DFT results

Al5Ga3PAs7 (space group Pm), neutral vacancy on the As sublattice (V(As)) (site 7 of 7), 32-atom cell, from the pure elements
functional: r²SCAN
remark: doubtful: it includes the strain energy of another functional's geometry
defect formation energy: 4.2 eV

Zr3Hf2N5 (space group I4/mmm), neutral vacancy on the N sublattice (V(N)) (next to 1 Hf and 5 Zr), 50-atom cell, from the pure elements
functional: r²SCAN
defect formation energy: 3.5 eV

Mo2TaS6, neutral vacancy on the Mo sublattice (V(Mo)) (site 1 of 2) in a sheet, 27-atom cell, from the pure elements
functional: LDA
remark: doubtful: it includes the strain energy of another functional's geometry
defect formation energy: 6.9 eV

Mg3ZnO4 (space group C2/m), neutral Zn-on-Mg antisite (site 2 of 3), 32-atom cell, from the pure elements
functional: WC
remark: doubtful: it includes the strain energy of another functional's geometry
defect formation energy: 2.5 eV

RhIr2Nb (space group P4/mmm), neutral interstitial C atom (C(i)), 32-atom cell, from the pure elements
functional: r²SCAN+SOC
defect formation energy: 1.7 eV

MgMoPt6 (space group P4/mmm), neutral Mg-on-Pt antisite (next to 4 Mo and 8 Pt), 32-atom cell, from the pure elements
functional: LDA
defect formation energy: -0.2 eV

HfZr5NbN7 (space group R3m), neutral Zr vacancy (site 2 of 5), 42-atom cell, from the pure elements
functional: TM
remark: doubtful: it includes the strain energy of another functional's geometry
defect formation energy: 3.2 eV

Mo2WNbSi8 (space group I4/mmm), neutral vacancy on the Si sublattice (V(Si)) (next to 4 Mo, 5 Si and 1 W), 24-atom cell, from the pure elements
functional: LDA
remark: doubtful: it includes the strain energy of another functional's geometry
defect formation energy: 3.5 eV

Ru5Cr (space group Cm), neutral Cr-on-Ru antisite defect (Cr(Ru)) (site 1 of 5), 36-atom cell, Cr-rich
functional: HSE06
remark: doubtful: it includes the strain energy of another functional's geometry
defect formation energy: 1.8 eV

Al3CoMg2 (space group P63/mmc), neutral Mg-on-Co antisite defect (Mg(Co)), 36-atom cell, from the pure elements
functional: HSE06
remark: doubtful: it includes the strain energy of another functional's geometry
defect formation energy: 0.8 eV

Ag3VSe4 (space group P-43m), neutral Ag vacancy, 32-atom cell, from the pure elements
functional: r²SCAN+D3(BJ)-ATM
defect formation energy: 0.5 eV

Mn2Sr2BaSi4O14 (space group C2), neutral vacancy on the Si sublattice (V(Si)) (site 2 of 2), 46-atom cell, from the pure elements
functional: r²SCAN
remark: doubtful
defect formation energy: 10.8 eV

Cu3Na2KP2 (space group R-3m), neutral interstitial H atom (H(i)), 32-atom cell, from the pure elements
functional: TM
remark: doubtful: it includes the strain energy of another functional's geometry
defect formation energy: 0.7 eV

Sn2Ru2Mg (space group P4/mbm), neutral Mg-on-Ru antisite defect (Mg(Ru)), 30-atom cell, from the pure elements
functional: r²SCAN
defect formation energy: 1.0 eV

LuH2O2Cl (space group P21/m), neutral Lu vacancy, 24-atom cell, from the pure elements
functional: HSE06
defect formation energy: 14.5 eV

Al2Ga5InSb8 (space group P1), neutral vacancy on the Al sublattice (V(Al)) (site 1 of 2), 32-atom cell, from the pure elements
functional: HSE06
remark: doubtful: it includes the strain energy of another functional's geometry
defect formation energy: 2.8 eV